First-principles data

## Ag4PbS6Si (Cm, monoclinic)
MACE-MPA-0 (machine-learned potential) results
arithmetic mean of the Voigt and Reuss shear moduli: 9.98 GPa
Young's modulus (Voigt–Reuss–Hill average): 27.84 GPa
highest zone-center phonon frequency of the computed cell: 468.2 1/cm
E_mix (ref. Ag2PbS3 and Ag2SiS3, both Cmc21): -1.159 meV/atom
Poisson's ratio (Voigt–Reuss–Hill average): 0.395
polycrystalline longitudinal sound velocity: 3.416 km s⁻¹

## Ca2AgY (P4mm), on the lattice of Ca2MgY
HISS+SOC results
calculated VBM–CBM gap: 0.0 eV

## Cd2OS (P3m1, trigonal), at 2 GPa
PBEsol+D3(BJ) results
frequency of the lowest Γ-point optical mode (negative values denote imaginary frequencies): 24.01 1/cm

## AlB2-type B2Zr (P6/mmm, hexagonal), [11-20], [1-100] shear strain component = +2.25%
DFT-PBEsol results
remark: without LO-TO splitting
maximum zone-center phonon frequency (no LO-TO splitting): 817 1/cm

## CdHgSe2 (Cm, monoclinic), (001) in-plane biaxial strain of +0.75%
DFT-PBEsol results
strain-induced change in total energy: 0.547 meV/atom
⟨σ_∥⟩ (tension positive): 0.416 GPa

## GaHf2 (I4/mmm, tetragonal), same cell size and shape as Ti2Ga
optB86b-vdW results
electronic DOS in a window of about ±0.2 eV centered on the Fermi energy: 0.712 states/eV per atom
average band velocity magnitude at E_F: 4.280 10⁵ m/s

## Cl4CsOTa (C2, monoclinic)
DFT-r2SCAN results
ε(0): 7

## Cs2F4Sr (I4/mmm, tetragonal), at 1 GPa
r²SCAN+D4 results
volume per atom: 23 Å^3/atom

## CsLuO8S2 (P-3m1, trigonal)
DFT-r2SCAN results
theoretical density: 3.832 g cm⁻³
mean NN distance: 1.679 angstrom
unit-cell parameter a: 5.408 angstrom
unit cell dimension c: 8.555 angstrom
avg. NN distance at the Lu site (6 neighbors): 2.178 angstrom

## BiO4V (C2, monoclinic)
DFT-PBEsol results
average high-frequency dielectric constant: 5.061
n_∞ (orientational average): 2.250
lab value: BiO4V (phase not stated): refractive index = 2.45 (at 670 nm, mean index)

## IrNbTa2 (Ama2, orthorhombic)
GAM results
ΔH_f: -0.4 eV/atom

## D022 Al3V
DFT-PBEsol results
electronic DOS in a window of about ±0.2 eV centered on the Fermi energy: 0.247 states/eV per atom
average band velocity magnitude at E_F: 2.046 10⁵ m/s

## Be3N2 (P63/mmc, hexagonal)
MACE-MPA-0 (machine-learned potential) results
ΔH_f: -1.1 eV/atom
lab value: formation enthalpy = -571.1 kJ/mol (hexagonal, 298.15 K)

## CaPdSiN (P4/nmm)
DFT-PBEsol results
ΔH_f: -1.0 eV/atom

## C3GeSi3Sn (R3m, rhombohedral)
DFT-PBEsol results
remark: without LO-TO splitting
maximum zone-center phonon frequency (no LO-TO splitting): 816 1/cm

## Al2RhRu (Fm-3m, cubic), same cell size and shape as RhCoAl2
DFT-r2SCAN results
electronic DOS in a window of about ±0.2 eV centered on the Fermi energy: 0.233 states/eV per atom
average band velocity magnitude at E_F: 9.598 10⁵ m/s

## AlTa2 (P63/mmc, hexagonal)
HSEsol+SOC results
frequency of the lowest Γ-point optical mode (negative values denote imaginary frequencies): 42.10 1/cm

## C6Hf3NbTa2 (P-3m1, trigonal), same cell size and shape as Ti3Ta2NbC6
DFT-r2SCAN results
room-temperature resistivity: 13 μΩ cm

## Ba2CaSrTaNbO9 (P3m1)
HISS results
remark: doubtful: it includes the strain energy of another functional's geometry
E_mix (ref. Ba3SrTaNbO9 and Ca3SrTaNbO9, both P3m1): 14.9 meV/atom

## AuInPd2 (Pmm2, orthorhombic)
DFT-HSE06 results
ΔH_f: -0.4 eV/atom

## AuPd2Pt (P4/mmm, tetragonal)
optB86b-vdW results
volume per atom: 16 Å^3/atom

## Ag3AsS2Te2 (C2), on the lattice of Ag3SbS2Te2
DFT-r2SCAN results
remark: without LO-TO splitting
maximum zone-center phonon frequency (no LO-TO splitting): 319 1/cm

## BCoMn (Fmmm, orthorhombic)
r²SCAN+rVV10 results
electronic DOS in a window of about ±0.4 eV centered on the Fermi energy: 0.681 states/eV per atom
spin polarization near E_F: -22.93 %
largest local spin magnetic moment μ_spin: 1.810 μB

## Ba2CuFO2 (R-3m, rhombohedral)
PET-OMAD-S (machine-learned potential) results
remark: without LO-TO splitting
maximum zone-center phonon frequency (no LO-TO splitting): 642 1/cm